{"compound": "reaction cyclo[CH2CH2CH2CHCHCH]* → chd* + H* on Si-terminated tetragonal WSi2(112)", "system": "chd: 1,3-cyclohexadiene", "method": "r2SCAN+rVV10//rev-vdW-DF2", "remark": "not checked against measurements", "energy of reaction with all species adsorbed separately [eV]": -0.55}
{"compound": "Al(CH3)F2(a) → Al(CH3)F(a) + F(a) on the Ru(0001) facet", "method": "optB88-vdW//rev-vdW-DF2", "remark": "this method puts whole depositions too far uphill", "energy of reaction with all species adsorbed separately [eV]": 0.86}
{"compound": "cleavage of hydrogen from surface-bound CH3CH, with CH2CH and H both staying adsorbed, on θ-CuAl2(001) terminated by aluminum", "method": "optB88-vdW//rev-vdW-DF2", "remark": "not checked against measurements", "energy of reaction with all species adsorbed separately [eV]": 0.13}
{"compound": "reaction SiH4* + Cl* → SiH3* + HCl* on Si-terminated C54-TiSi2(111) precovered with 10.3 Cl per nm²", "system": "in-plane cell area 1.36 nm²", "method": "r2SCAN+rVV10//rev-vdW-DF2", "remark": "not checked against measurements; the surface itself rearranges; the layer rearranges into a lower form than its reference; an adsorbed state may be short-lived; the layer has a lower arrangement that the search missed; may include a further rebuilding of the surface", "energy of reaction with all species adsorbed separately [eV]": 0.98}
{"compound": "Ti(NH)Br4(ads) → Ti(NH)Br3(ads) + Br(ads) on TiN(100) with mixed N/Ti termination", "method": "r2SCAN+rVV10//rev-vdW-DF2", "remark": "this method puts whole depositions too far uphill", "energy of reaction with all species adsorbed separately [eV]": -0.99}
{"compound": "reaction Co(Me-amd)* → Co(CH3NC(CH3)NCH2)* + H* on Co/Si-terminated CoSi2(110)", "system": "Me-amd: N,N'-dimethylacetamidinate", "method": "rev-vdW-DF2", "remark": "this method puts whole depositions too far uphill", "energy of reaction with all species adsorbed separately [eV]": 0.05}
{"compound": "SiH3OCH(CH2N(CH3)2)(CH3)* → dmap* + SiH3* on Ni-terminated δ-Ni2Si(100) (b < a < c)", "system": "dmap: 1-dimethylamino-2-propoxide", "method": "optB88-vdW//rev-vdW-DF2", "remark": "not checked against measurements", "energy of reaction with all species adsorbed separately [eV]": 0.12}
{"compound": "the reaction SiH2Br* → SiH2* + Br* on Mo/Si-terminated tetragonal MoSi2(110)", "method": "optB88-vdW//rev-vdW-DF2", "remark": "not checked against measurements", "energy of reaction with all species adsorbed separately [eV]": -0.44}
{"compound": "surface reaction MoO2Cl2(ads) + AlH2(ads) → AlH2Cl(ads) + MoO2Cl(ads) on Mo(110)", "method": "optB88-vdW//rev-vdW-DF2", "remark": "this method puts whole depositions too far uphill", "energy of reaction with all species adsorbed separately [eV]": -0.21}
{"compound": "bromine transfer from adsorbed Al(N(CH3)2)Br to the Al/Sc-terminated Al3Sc(111) surface leaving adsorbed Al(N(CH3)2)", "method": "RPBE//rev-vdW-DF2", "remark": "this method puts whole depositions too far uphill", "energy of reaction with all species adsorbed separately [eV]": -0.03}
{"compound": "hydroxylated wurtzite ZnO(10-10), with 3.0 terminal OH, 3.0 bridging OH and 3.0 H2O per nm²", "system": "reaction O-H* + ZrCl4 → O-ZrCl3* + HCl (first ligand exchange), A = 1.34 nm² per surface cell", "method": "RPBE//r2SCAN+rVV10", "remark": "not checked against measurements", "reaction energy for the lowest-energy site found, between separated reactants and separated products [eV]": 0.54}
{"compound": "reaction SiH4* + I* → SiH3* + HI* on Si-terminated ZrSi2(021) (axes c < a < b)", "method": "rev-vdW-DF2", "remark": "not checked against measurements", "energy of reaction with all species adsorbed separately [eV]": 0.61}
{"compound": "a-SiO2 with a surface OH coverage of 4.1 per nm²", "system": "reaction [C4H10O3P]* + Ru(dmbd)(CO)3 → [C4H10O3P]Ru(dmbd)(CO)2* + CO (Ru(dmbd)(CO)3 = tricarbonyl(2,3-dimethylbutadiene)ruthenium) at a full inhibitor layer of butylphosphonic acid (bound by BuPO3H2 + OH* → PC4H10O3* + H2O; 3.4 per nm²), A = 1.45 nm² per cell", "method": "optB88-vdW//r2SCAN+rVV10", "remark": "not checked against measurements; one patch of a glass that a learned potential made; the slab has a lower form", "energy of the adsorbed products relative to the separated reactants [eV]": 0.32, "reaction energy from the separated reactants to the separated products [eV]": 0.53}
{"compound": "bare Rh(111) facet", "system": "reaction NMe2* → MeN=CH2* + H* (ligand's decomposition on a metal; following HNMe2 → NMe2* + H), A = 0.99 nm² per surface cell", "method": "RPBE//r2SCAN+rVV10", "remark": "not checked against measurements; its electronic state is in doubt; r2SCAN+rVV10's magnetism here may be an artefact", "energy of the products relative to the reactants [eV]": -0.15}
{"compound": "W (110), bare", "system": "reaction HfCp(NMe2)3 → C11H22HfN3* + H* (by C-H scission; HfCp(NMe2)3 = (cyclopentadienyl)tris(dimethylamido)hafnium) at a full inhibitor layer of benzaldehyde (bound by benzaldehyde → C7H5O* + ½ H2; 2.0 per nm²), A = 1.48 nm² per cell", "method": "rev-vdW-DF2//r2SCAN+rVV10", "remark": "not checked against measurements; a product has no bond to the surface, and might desorb", "energy of the adsorbed products relative to the separated reactants [eV]": -0.47}
{"compound": "Si(100)-(2×1):H with one H on each dimer atom", "system": "etch step F2(g) → F (on a further Si and a further Si) + F (on the site's own Si), with the surface's Si-Si parted (the first reaction of F2 near the Si-Ge dimer bond of (*Ge)2(*GeH)SiH; Ge in place of three of the site's Si neighbours), surface area of 1.18 nm² per cell", "method": "ωB97M-V//r2SCAN+rVV10", "remark": "not checked against measurements", "energy change from the separated reactants to the product [eV]": -6.23}
{"compound": "dissociation of adsorbed CH2NH into adsorbed CHNH and an adsorbed H atom on Si-terminated MnP-type RhSi(011) (axes b < a < c)", "method": "optB88-vdW//rev-vdW-DF2", "remark": "not checked against measurements", "energy of reaction with all species adsorbed separately [eV]": 0.07}
{"compound": "the reaction CH3C(O)CHCHCHCH* + O* → CH3C(O)CHCCHCH* + OH* on Ir(111)", "method": "optB88-vdW//rev-vdW-DF2", "remark": "not checked against measurements", "energy of reaction with all species adsorbed separately [eV]": 0.02}
{"compound": "reaction of adsorbed NH3 with adsorbed F to form adsorbed NH2 and adsorbed HF on the Al-terminated (100) facet of RuAl", "method": "rev-vdW-DF2", "remark": "not checked against measurements", "energy of reaction with all species adsorbed separately [eV]": 1.53}
{"compound": "amorphous Si3N4 with surface densities of 4.3 NH2 and 4.3 NH per nm²", "system": "reaction [C6H5S]* + Ru(tmm)(CO)3 → [C6H5S]Ru(tmm)(CO)2* + CO (Ru(tmm)(CO)3 = tricarbonyl(trimethylenemethane)ruthenium) at a full inhibitor layer of benzenethiol (bound by PhSH + NH2* → C6H5S* + NH3; 3.4 per nm²), less one molecule per cell,, A = 1.16 nm² per cell", "method": "optB88-vdW//r2SCAN+rVV10", "remark": "not checked against measurements; its edge-sharing tetrahedra may be unusually reactive; one patch of a glass that a learned potential made; the slab has a lower form", "energy of the adsorbed products relative to the separated reactants [eV]": 1.38, "reaction energy from the separated reactants to the separated products [eV]": 1.40}
{"compound": "CH3N(CH3)CH2CN(CH)CH3(ads) → CH3N(CH2)CH2CN(CH)CH3(ads) + H(ads) on CoAl(110) with mixed Al/Co termination", "method": "rev-vdW-DF2", "remark": "not checked against measurements", "energy of reaction with all species adsorbed separately [eV]": -0.40}
{"compound": "amorphous La2Si2O7 network", "system": "reaction La-O + HF → La-F + H-O of one molecule with one La-O bond, one typical site: 2.45 Å bond, attacked La with 7 O neighbors, leaving O with 1 Si and 2 La neighbors, angles to the bond 97° and 145°", "method": "r2SCAN on r2SCAN+rVV10 geometries", "remark": "the same calculation in r2SCAN+rVV10 missed its lab check on reaction energies; a learned potential made the glass; other bonds change too; the search is unsure in glasses with a metal; the molecule falls apart with no barrier", "overall reaction energy from the free gas molecule and guest-free glass to the product (negative if downhill) [eV]": -0.62}
{"compound": "Si0.5Ge0.5(100)-(2×1), with one Cl on each dimer atom", "system": "etch step Cl(g) → Cl (on its neighbour Si), with the surface's Ge-Si parted (the first reaction of Cl• near the Ge-Si dimer bond of (*Si)2(*SiCl)GeCl), bonded neighbors of one Si in the initial state: Cl (2.04 Å), Ge (2.38 Å), Ge (2.39 Å), Ge (2.46 Å), lateral cell area 1.22 nm²", "method": "HSE06-D3(BJ)//r2SCAN+rVV10", "remark": "not checked against measurements; a structure isn't fully relaxed; its electronic state is in doubt; one random arrangement of the alloy; without the halogen atom's spin-orbit coupling", "energy change from the separated reactants to the product [eV]": -1.52}
{"compound": "reaction MoH2Cp2* + H* → MoH2(Cp)* + CpH* on Mo/N-terminated β-Mo2N(001)", "method": "RPBE//rev-vdW-DF2", "remark": "this method puts whole depositions too far uphill", "energy of reaction with all species adsorbed separately [eV]": -0.76}